Calculated properties

Ba2ZrNbO6 (P4/mmm); DFT (PBE); crystallographic density Dx: 6.329 g/cc; average nearest-neighbor distance: 2.243 Å; unit-cell edge length a: 4.172 Å; unit cell dimension c: 8.362 Å; average Nb-site bond length (6 nearest neighbors): 2.071 Å
titanium dioxide (Fd3̄m), -0.8% axial strain in the [001] direction; DFT (PBE); crystallographic density Dx: 1.789 g/cc; average nearest-neighbor distance: 1.819 Å; smallest first-neighbour distance of oxygen: 1.819 Å; first-shell O bond distance (max.): 1.819 Å; mean transverse normal strain: 0.347 % [measured: unstrained TiO2 (rutile, P42/mnm): density = 4.25 g/cm³ (from X-ray cell)]
zinc blende aluminum phosphide, +1.2% axial strain in the [110] direction; DFT (PBE); crystallographic density Dx: 2.292 g/cc; average nearest-neighbor distance: 2.385 Å; smallest first-neighbour distance of aluminum: 2.385 Å; first-shell Al bond distance (max.): 2.393 Å; mean transverse normal strain: -0.300 % [measured: unstrained AlP (cubic, F-43m): density = 2.4 g/cm³ (300 K)]
HfSi2C3 (P3m1); r2SCAN+rVV10; crystallographic density Dx: 6.588 g/cc; average nearest-neighbor distance: 1.869 Å; unit-cell edge length a: 2.912 Å; unit cell dimension c: 9.289 Å; Hf-site bond distance averaged over the first neighbor shell: 2.245 Å
Ag1 Br6 In1 Rb2 (Fm3̄m), biaxial ε∥ = -2.4%, (001) plane; DFT (PBEsol); crystallographic density Dx: 4.664 g/cc; average nearest-neighbor distance: 2.877 Å; smallest first-neighbour distance of bromine: 2.643 Å; first-shell Br bond distance (max.): 2.836 Å; strain perpendicular to the (001) plane: 1.982 %
As1 B2 N1 (P3m1); DFT (PBEsol); crystallographic density Dx: 4.770 g/cc; average nearest-neighbor distance: 1.719 Å; unit-cell edge length a: 2.982 Å; unit cell dimension c: 4.999 Å; average As-site bond length (4 nearest neighbors): 1.964 Å
ZrTiGe2 (P-6m2); DFT (PBE); crystallographic density Dx: 6.175 g/cc; average nearest-neighbor distance: 2.651 Å; unit-cell edge length a: 3.965 Å; unit cell dimension c: 5.617 Å; Ge-site bond distance averaged over the first neighbor shell: 2.616 Å
B1 O4 V1 (Cmmm); DFT (PBEsol); crystallographic density Dx: 4.260 g/cc; average nearest-neighbor distance: 1.725 Å; unit-cell edge length a: 5.933 Å; unit cell dimension c: 2.535 Å; average B-site bond length (6 nearest neighbors): 1.749 Å